Calculations on LaLu₅Sc₂O₁₂ (space group Cm) with HSE06 yield a calculated bandgap of 5.39 eV.
Calculations on Ga₄PN₂As (space group Amm2) with PBE (remark: doubtful: it includes the strain energy of another functional's geometry) yield a formation energy referenced to the Amm2 phases of Ga₄P₃As and Ga₄N₃As of 77.14 meV atom⁻¹.
Calculations on alpha-CsReO₄ with r²SCAN yield a mean atomic volume of 21.5 A^3/atom.
Calculations on NbAs₂ (space group C2/m) with PET-MAD-S 1.6 (machine-learned potential) yield an E_f of -0.61 eV atom⁻¹.